Calculated properties

Within HSE06, a Si dangling bond (backed by two Si and one Ge, a model of the Pb1 centre) near the interface of SiO2 on Si0.75Ge0.25(001) strained to Si (1.0 Å into the Si0.75Ge0.25 from interface 1, total charge +1, reaction: Si-H + H on an anion → bare Si + H2) (remark: one path at one site in one model; the H2 is bound to the site; the reactants have a lower arrangement; this method missed its lab check) is found to have an EIS relative to isolated DB⁰ + H₂(g) + h⁺ at the Si₀.₇₅Ge₀.₂₅ VBM of 0.11 eV.
Within PBEsol at r2SCAN's lattice, the O_As–Si_Al complex in zinc-blende aluminum arsenide (charge +1, C3v symmetry, local vibrational mode: the 3rd highest of 5, in a phonon gap) (remark: its lab check passed, but had no case like this) is found to have a harmonic vibrational frequency (64-site supercell, single k-point) of 248 1/cm.
Within transition-state theory on HSE06-D3(BJ)//r2SCAN+rVV10, the reaction Al (second layer) + Si (top layer) → Al (top layer) + Si (second layer) (direct exchange between the top two layers; the two bonded atoms swap places directly, with no adatom or vacancy to help) on clean strained Si(001)-(2×1), ε∥ = −1.5% (periodic surface cell, 2.29 nm²) (remark: not checked against measurements; its electronic state is in doubt; the reference surface relaxed to a lower form) is found to have a log10 of k in 1/s for the activated step at a temperature of 400 °C of 2.9, a log10 of k in 1/s for the activated step at a temperature of 600 °C of 5.4, a log10 of k in 1/s for the activated step at a temperature of 800 °C of 7.0 and a log10 of k in 1/s for the activated step at a temperature of 1000 °C of 8.0.
A Zn atom (bonded to 4 O; 3.19 Å from the defect) at interstitial H (charge -1; as a hydroxyl; nearest metals Zn at 2.5 Å, In at 2.6 Å, In at 2.6 Å, Ga at 2.7 Å and Zn at 2.9 Å) in amorphous oxide with a metal composition of In:Ga:Zn = 5:1:6 was studied in LAK on r2SCAN geometries (remark: such values missed their lab check; a learned potential made the glass; it may ionize in a larger cell; metals trap two of the electrons, and in HSE06 such forms are almost never as stable as charge +1), where its zinc-67 quadrupolar coupling C_Q equals 18.6 MHz.